Computed values

a Si dangling bond (backed by three C) near the interface of SiO2 on 4H-SiC(1-100), 0.2 Å into the 4H-SiC from interface 1, total charge 0, reaction: Si• + HF → Si-F + H
functional: LC-ωPBE
remark: one path at one site in one model; the released atom ends up bonded, not free; the products have a lower arrangement; not checked against measurements
reaction energy ΔEr (EFS − EIS): 0.25 eV

near-interface Ga dangling bond with three N back-bonds at SiO₂ on both polar faces of GaN, 0.7 Å into the GaN from interface 1, the Ga face, (0001), of GaN against SiO2, total charge 0, reaction: Ga• + H2S → Ga-SH + H
functional: HSE06 hybrid DFT
remark: one path at one site in one model; the dangling bond's spin starts on another atom; the released atom ends up bonded, not free; not checked against measurements
reaction energy ΔEr (EFS − EIS): 0.61 eV